CrAl4 [Im-3m] by HISS → atomic volume 17.6 A^3/atom
C5Mo2Si2Ta [P3m1] by MACE-MPA-0 (machine-learned potential) → atomic volume 12.0 A^3/atom
Zr4NiSi [I422] by MACE-MPA-0 (machine-learned potential) → atomic volume 18.9 A^3/atom
BaLu2Se3 [P-3m1] by MACE-MPA-0 (machine-learned potential) → atomic volume 26.6 A^3/atom